compound & space group & method & result \\
\hline
Zn$_{2}$Sn$_{2}$As$_{3}$N & No. 5 & DFT (r2SCAN) & elastic modulus c$_{46}$ 1.2 GPa \\
Ba$_{3}$NiZn$_{3}$ & No. 12 & DFT (r2SCAN) & mean Bader basin volume V$_{Bader}$ of Ba 32.4 Å3; mean Bader basin volume V$_{Bader}$ of Ni 22.1 Å3; mean Bader basin volume V$_{Bader}$ of Zn 30.2 Å3 \\
Sr3CaNi2W2O12 & P1 & r²SCAN+U shifted to the HSE06 gap & long-wavelength refractive index 2.13; clamped-ion dielectric permittivity ε(∞) 4.53; real part of the complex refractive index at 589 nm 2.19; long-wavelength birefringence 0.011; optical anisotropy Δn (589 nm) 0.011; Abbe's number 24 \\
Pb6PoS5 & C2/m & r²SCAN+rVV10 & ⟨q$_{Bader}$⟩(Pb) 0.98 e; ⟨q$_{Bader}$⟩(Po) -0.64 e; ⟨q$_{Bader}$⟩(S) -1.05 e \\
Ba$_{2}$ZnGe$_{3}$ & No. 69 & DFT (r2SCAN) & first-neighbor distance r(Zn–Ge) 2.44 Å; first-neighbor distance r(Ba–Ge) 3.51 Å \\
Mg$_{8}$RhGe$_{2}$ & No. 12 & DFT (r2SCAN) & absorption cross section per unit volume of a small sphere in water from 400 to 700 nm 10 μm²/μm³; absorption cross section per unit volume of a small sphere in water from 700 to 1350 nm 3.5 μm²/μm³ \\
KTlCuBr4 & P-1 & r²SCAN+U+rVV10 & first-neighbor distance r(Cu–Br) 2.35 Å; first-neighbor distance r(K–Br) 3.21 Å; first-neighbor distance r(Tl–Br) 3.26 Å \\
ScHf2Pd9 & P4/mmm & DFT (r2SCAN) & D(E$_{F}$) 0.12 per eV per atom \\
Mg3HgTe4 & P-43m & r²SCAN+SOC & SOC-induced split-off energy of the valence band 0.80 eV; valence-band spin splitting 0.00 meV; conduction-band spin splitting 0.00 meV \\
BaCoF4 & I4/mcm & r²SCAN+U & E$_{form}$ -3.18 eV/atom \\
Cs5AgO2Te & P4/mmm & r²SCAN+SOC & valence-band spin splitting 0.00 meV; α (VB spin splitting) 0.00 eV Å; conduction-band spin splitting 0.00 meV; k-linear conduction-band spin-splitting coefficient 0.00 eV Å \\
MnCu$_{2}$Zn$_{6}$ & No. 12 & DFT (r2SCAN) & G 34.9 GPa; Young's modulus of elasticity 94.6 GPa; Poisson's ratio ν 0.35; ρ 7.93 g/cm³; B 108 GPa; universal anisotropy factor A$_{U}$ 2.0 \\